Computed values

We ran r2SCAN+rVV10 on BiSbTe₃ (space group R3m, rhombohedral) and found that its density is 6.98 g/cm³, its energy above competing phases is 0 meV/atom and its cohesive energy is 2.77 eV/atom.
We ran r²SCAN on FeIr₄Al₃ (space group I4₁/amd, tetragonal) and found that its density is 13.96 g/cm³, its energy above competing phases is 11 meV/atom, its cohesive energy is 6.32 eV/atom and its states at Fermi level is 0.47 per eV per atom.
In experiments on CsI (Pm-3m), the density is 4.53 g/cm³. When CsCl-type cesium iodide is calculated with GGA-PBE, the density is 4.24 g/cm³.
When AgPbI3 (space group C2/m) is calculated with r2SCAN+rVV10, the density is 5.94 g/cm³, the energy above competing phases is 22 meV/atom and the cohesive energy is 2.65 eV/atom.